tetragonal As2SiZn (P-4m2), (001) face | r²SCAN (remark: may be polar) | surface energy σ: 1.61 J m-2
trigonal O8P2Rb3Sc (P-3m1) | r²SCAN (remark: without LO-TO splitting) | highest phonon wavenumber at q = 0 (without LO–TO splitting): 1139 1/cm
rhombohedral SSi2Zn (R3m) | HSE | calculated smallest direct band-gap energy E_g,dir: 2.14 eV | theoretical density: 3.16 g/cm^3 | energy above the convex hull of competing phases: 122 meV per atom
Mg2AlNbO6 (R3) | r²SCAN | formation energy per atom: -3.05 eV per atom
tetragonal CaIn2MoZr2 (P4/mmm), (001) face | GGA-PBEsol | electron work function: 2.55 eV
tetragonal GaInTe5 (I-4), temperature: 600, bands: hse06, carriers: electrons, doping: 19 | AMSET without the carriers' screening of phonons (r2SCAN's bands fitted to HSE06's, with spin-orbit coupling) | Seebeck coefficient calculated with AMSET at 600 K and an electron concentration of 10¹⁹ cm⁻³: -387 μV K⁻¹ | peak n-type thermoelectric power factor S²σ at 600 K from AMSET: 28.4 μW/(cm K²) | AMSET-calculated best-axis power factor (PF) at 600 K, maximized over electron concentration: 35.4 μW/(cm K²) | ratio of the maximum n-type power factor along the best axis to the worst-axis power factor at the same carrier concentration (AMSET, 600 K): 1.5 | peak n-type ZT at 600 K with an assumed lattice thermal conductivity: 1.00
tetragonal As4In3LiMg (P-4m2) | HSE | calculated smallest direct band-gap energy E_g,dir: 0.78 eV
hexagonal N4Ta3W (P-6m2) | r²SCAN | formation energy per atom: -1.05 eV per atom
CuAl3Sb2Te2 (Pmc21) | HSE | calculated smallest direct band-gap energy E_g,dir: 1.66 eV | calculated electronic band gap E_g with SOC included: 1.47 eV
orthorhombic Hf2Pt6Ta (Cmcm), (010) face | r²SCAN | electron work function: 4.55 eV
trigonal AlI3La2 (P-3m1) | GGA-PBEsol | theoretical density: 5.24 g/cm^3 | energy above the convex hull of competing phases: 44 meV per atom | N(E_F): 0.69 per eV per atom
rhombohedral ordered PbHf0.25Ti0.75O3 (R-3m) | HSE | magnetic moment per atom: 0.00 μB/atom
tetragonal BO4V (I-4), temperature: 300, grain: 20 | Boltzmann equation in r2SCAN+U | mean relative phonon linewidth at 300 K (BTE, r2SCAN+U): 9.11 %
monoclinic Cr3Hf4Na2O24Si3 (C2) | r²SCAN | magnetic moment per atom: 0.00 μB/atom
orthorhombic GePtTe (Pca2_1) | GGA-PBEsol | calculated bandgap: 0.00 eV
hexagonal HfLiS2 (P6_3/mmc), wavelength: 633, thickness: 10 | r2SCAN, for the best-conducting or the mean polarisation | energy of the first plasmon for the polarisation of highest conductivity or averaged over polarisations: 1.25 eV